First-principles data

Within DFT (r2SCAN), CaAsS₃ (space group #14) is found to have a field gradient Vzz (Ca) of -1.60 ×10²¹ V/m², a field gradient's asymmetry (Ca) of 0.80, a quadrupole coupling size (Ca) of 1.58 MHz, a highest NQR line (Ca) of 0.316 MHz, a field gradient Vzz (As) of 0.97 ×10²¹ V/m² and a field gradient's asymmetry (As) of 0.33.